DFT results

| Formula | Space group | Case | Method | Remark | Result |
|---|---|---|---|---|---|
| Ni60Al15C25 with an amorphous structure | - | melt-quenched, ferromagnetic initial moments | LDA on PBEsol geometries | some light atoms bonded to each other; a learned potential made the glass | average atomic moment magnitude 0.00 Bohr magnetons; largest magnitude of a site magnetic moment 0.00 Bohr magnetons |
| Ni3Si | Pm-3m, No. 221 | randomly located silicon vacancy defects (V_Si), 23% of Si sites or 5.8 defects per 100 total sites, initial magnetic moments parallel | PBEsol | - | mean absolute value of the on-site magnetic moments mi 0.16 Bohr magnetons; maximum magnitude of the on-site magnetic moment 0.65 Bohr magnetons |
| Ni60Al15O25 with an amorphous structure | - | melt-quenched, ferromagnetic initial moments | r²SCAN on PBEsol geometries | its elements have begun to separate, so it may depend on the cell's size; this functional tends to overestimate metals' moments; a learned potential made the glass | average atomic moment magnitude 0.45 Bohr magnetons; largest magnitude of a site magnetic moment 1.08 Bohr magnetons |
| MoSi2 | I4/mmm | randomly placed Mo atoms on Si sites, 5.8 per 100 lattice sites, or 9% of the Si sites, begun with parallel moments | r²SCAN on PBEsol geometries | this functional tends to overestimate metals' moments; relaxed without spin | mean absolute value of the on-site magnetic moments mi 0.00 Bohr magnetons; maximum magnitude of the on-site magnetic moment 0.09 Bohr magnetons |
| Ru2Al3 | I4/mmm | antisite disorder, long-range order parameter 0.90, where 1 is ordered and 0 random, begun with parallel moments | LDA on PBEsol geometries | relaxed without spin | mean absolute value of the on-site magnetic moments mi 0.01 Bohr magnetons; maximum magnitude of the on-site magnetic moment 0.98 Bohr magnetons |
| VSi2 | P6222 | randomly placed interstitial O atoms, 12.2 per 100 lattice sites, begun with parallel moments | r²SCAN on PBEsol geometries | some moments ended antiparallel, which may not be the lowest order; the interstitials may not be on their most stable site; this functional tends to overestimate metals' moments | mean absolute value of the on-site magnetic moments mi 0.08 Bohr magnetons; maximum magnitude of the on-site magnetic moment 1.23 Bohr magnetons |
| Co50Ti50 with an amorphous structure | - | melt-quenched, ferromagnetic initial moments | r²SCAN on PBEsol geometries | some moments ended antiparallel, which may not be the lowest order; this functional tends to overestimate metals' moments; a learned potential made the glass | average atomic moment magnitude 0.33 Bohr magnetons; largest magnitude of a site magnetic moment 1.40 Bohr magnetons |
| NiAl | Pm-3m, No. 221 | vanadium atoms randomly occupying aluminum lattice sites, 6% of Al sites or 2.8 defects per 100 total sites, initial magnetic moments parallel | LDA on PBEsol geometries | - | mean absolute value of the on-site magnetic moments mi 0.00 Bohr magnetons; maximum magnitude of the on-site magnetic moment 0.55 Bohr magnetons |